Simulation summary

DFT-HSE06 predicts that orthorhombic UWC2 (space group Pnma) has a calculated energy band gap of 0.00 eV.
DFT-PBEsol predicts that orthorhombic ZnGeO3 (space group Ibam) has a formation energy from the elements of -1.61 eV/atom.
r2SCAN+SOC predicts that neutral antisite Si on the Au sublattice (Si_Au) in rhombohedral Ba2AuSi (space group R3m) (28-atom cell) has an electronic DOS in a window of about ±0.4 eV centered on the Fermi energy of 0.599 states/eV per atom.
DFT-HSE06 gives a (100)-oriented tetragonal Ti5IrGa2 surface (space group I4/mmm) (6.8 Å film) a work function of 4.48 eV.
rev-vdW-DF2 predicts that substitutional Te on the Se site (Te_Se) in trigonal Hf6CoSe2 (space group P31m) (1 in 6) has an electronic DOS in a window of about ±0.4 eV centered on the Fermi energy of 0.619 states/eV per atom.
DFT-r2SCAN predicts that the (010) surface of Sc3Rh (space group Pnma) (8.4 Å film) has a mean nearest-neighbor separation of 2.588 angstrom, an extent of the slab's atomic coordinates along the surface normal of 7.208 angstrom and a minimum distance between any two atoms of 2.531 angstrom.
DFT-HSE06 gives a (110)-oriented tetragonal CrRh surface (space group P4/mmm) (9.2 Å film) (remark: doubtful: it includes the strain energy of another functional's geometry) a γ_surf of -1.40 J m⁻².
HISS gives a sheet of Hf2NbTe6 (space group C2/m) (1 layer) a calculated energy band gap of 0.00 eV.
DFT-r2SCAN gives rhombohedral Sc2In2GaN5 (space group R3m) a calculated largest gap near EF of 2.209 eV and a calculated gap between the highest occupied and lowest unoccupied levels of 2.209 eV.
MACE-MPA-0 (machine-learned potential) gives rhombohedral Mn2FePd3Ni3 (space group R32) (remark: not the ground state) a volume of 13.5 Å^3/atom.
DFT-r2SCAN predicts that a (11-20)-oriented hexagonal Sc2N surface (space group P63mc) (9.6 Å film) has an electronic DOS in a window of about ±0.2 eV centered on the Fermi energy of 0.916 states/eV per atom.
rev-vdW-DF2 predicts that monoclinic TaSeS (space group Cm) has an electronic DOS in a window of about ±0.4 eV centered on the Fermi energy of 0.493 states/eV per atom.
PBEsol+DMFT predicts that substitutional Al on the Co site (Al_Co) in L12 TaCo3 (1 in 24) has a largest persistent d-electron local moment in the paramagnet of 0.267 μ_B and a largest instantaneous d-shell magnetic moment of 1.449 μ_B.
DFT-r2SCAN gives a (100)-oriented tetragonal TaVO5 surface (space group P4/n) (13.6 Å film) a valence band maximum below the vacuum level of 7.71 eV.
DFT-r2SCAN gives a (100)-oriented orthorhombic Fe3RhPd2 surface (space group Cmmm) (7.5 Å film) a calculated energy band gap of 0.00 eV.
BEEF-vdW gives substitutional Mg on the Mn site (Mg_Mn) in rhombohedral Mn2Co4AlGe (space group R-3m) (1 in 8) an electronic DOS in a window of about ±0.4 eV centered on the Fermi energy of 0.551 states/eV per atom, a spin polarization P close to the Fermi level of 59.89 %, a total spin moment per cell of 31.15 μ_B and a highest spin magnetic moment among all atomic sites of 2.862 μ_B.
r2SCAN+SOC predicts that a neutral missing Ta atom (v_Ta) (next to 8 W) in tetragonal Ta4NbW11 (space group P-4m2) (32-atom cell) has an electronic DOS in a window of about ±0.4 eV centered on the Fermi energy of 0.541 states/eV per atom.
DFT-r2SCAN gives a neutral missing Ag atom (v_Ag) (site 3 of 4) in monoclinic Au4Ag7Sb (space group C2/m) (36-atom cell) a mean outward relaxation of the nearest neighbours around the defect of -0.049 angstrom and a largest displacement of a host atom of 0.177 angstrom.
DFT-HSE06 predicts that a (11-20)-oriented rhombohedral Y5N surface (space group R-3m) (6.9 Å film) has a calculated energy band gap of 0.00 eV.
DFT-r2SCAN predicts that cubic Rb2MnHgCl6 (space group Fm-3m) (remark: not the ground state; doubtful) has a directional harmonic mean hole mass ⟨1/mh*⟩⁻¹ of 0.569 mₑ.
DFT-r2SCAN gives Mn substituting for Mg in MgY4AuZn2 (space group R-3m) (1 in 4) an electronic DOS in a window of about ±0.4 eV centered on the Fermi energy of 0.700 states/eV per atom, a spin polarization P close to the Fermi level of -3.69 %, a total spin moment per cell of 3.986 μ_B and a highest spin magnetic moment among all atomic sites of 4.481 μ_B.
r2SCAN+SOC gives a (11-20)-oriented rhombohedral Rh3Cu surface (space group R-3m) (5.3 Å film) (remark: doubtful: it includes the strain energy of another functional's geometry) a γ_surf of 2.55 J m⁻².
TM gives YFeC (space group P42/mmc) an electronic DOS in a window of about ±0.4 eV centered on the Fermi energy of 0.784 states/eV per atom, a spin polarization P close to the Fermi level of -24.92 % and a highest spin magnetic moment among all atomic sites of 1.220 μ_B.
DFT-PBEsol gives the (101) surface of Sr5AgZn4 (space group P4/mmm) (14.9 Å film) a γ_surf of 0.75 J m⁻².
DFT-r2SCAN gives substitutional Al on the C site (Al_C) in hexagonal Y2CN2O2 (space group P63/mmc) (1 in 6) a total spin moment per cell of 1 μ_B and a highest spin magnetic moment among all atomic sites of 0.149 μ_B.
r2SCAN+rVV10 predicts that a (001)-oriented tetragonal ordered Sc0.5Al0.5N surface (space group P4/nmm) (8.4 Å film) has a valence band maximum below the vacuum level of 3.21 eV.
DFT-r2SCAN gives trigonal PdF3 (space group P321) an electronic DOS in a window of about ±0.4 eV centered on the Fermi energy of 0.363 states/eV per atom.
DFT-PBEsol gives a neutral H interstitial in MgZn6O7 (space group R3) (28-atom cell, from the pure elements) a formation energy of 1.13 eV.
DFT-HSE06 predicts that a (010)-oriented monoclinic BiGaSe3 surface (space group P21/m) (11.7 Å film) has an E_vac − E_CBM of 4.03 eV.
DFT-r2SCAN gives a neutral missing Si atom (v_Si) (site 1 of 4) in trigonal PbSi2C3 (space group P3m1) (36-atom cell) a mean outward relaxation of the nearest neighbours around the defect of -0.765 angstrom and a largest displacement of a host atom of 2.130 angstrom.
DFT-PBEsol predicts that substitutional W on the Ta site (W_Ta) (next to 2 Nb, 8 Ta and 4 V) in monoclinic Ta3NbV (space group C2/m) (16.7% W) has an electronic DOS in a window of about ±0.4 eV centered on the Fermi energy of 1.278 states/eV per atom.
DFT (LDA) predicts that a neutral missing Si atom (v_Si) (site 11 of 12) in rhombohedral Si6C (space group R3m) (42-atom cell, Si-rich) (remark: doubtful: it includes the strain energy of another functional's geometry) has a formation energy of 2.75 eV.